Calculated properties

We ran DFT-PBEsol on the Zr_{Mo} defect (12-fold site) in Mo3B2 (space group No. 127) (1/18 substitution) (remark: doubtful) and found that its energy of substitution is 0.16 eV.
We ran DFT-r2SCAN on the W_{Fe} defect (site 4 of 5) in Fe7Pt3Ni2 (space group No. 10) (1/14 substitution) and found that its average DOS within approximately ±0.4 eV of the Fermi level is 0.631 states/eV per atom, its electron spin polarization in an energy window around EF is -55.64 %, its total magnetic moment per cell is 41.14 μ_B and its maximum atom-resolved spin moment is 3.074 μ_B.